First-principles data

Q: What does r2SCAN give for Cs2Cu2Cd2Se3S [Cm, monoclinic]?
A: The mass per unit volume is 5.011 g/cm^3, the average nearest-neighbour interatomic distance is 2.573 angstrom, the lattice constant a is 14.61 angstrom, the b-axis length is 6.663 angstrom, the unit-cell parameter c is 6.036 angstrom and the conventional unit cell angle β is 90.09 °.

Task: estimate the PBEsol result for Hf8NbC6 [C2/m, monoclinic].
Answer: mass per unit volume 12.32 g/cm^3, average nearest-neighbour interatomic distance 2.236 angstrom, lattice constant a 5.626 angstrom, b-axis length 9.746 angstrom, unit-cell parameter c 8.051 angstrom and conventional unit cell angle β 103.5 °

Q: What does HSE06 give for Cs2MgZnTl2F8 [Amm2, orthorhombic]?
A: The mass per unit volume is 5.864 g/cm^3, the average nearest-neighbour interatomic distance is 2.255 angstrom, the lattice constant a is 5.893 angstrom, the b-axis length is 5.892 angstrom, the unit-cell parameter c is 14.94 angstrom and the avg. distance from Mg to its 6 NNs is 2.019 angstrom.

Task: estimate the PBEsol result for Ba2CaCdTi2Se8 [Pm].
Answer: mass per unit volume 4.985 g/cm^3, average nearest-neighbour interatomic distance 2.541 angstrom, lattice constant a 6.538 angstrom, b-axis length 7.001 angstrom, unit-cell parameter c 8.797 angstrom and conventional unit cell angle β 107.2 °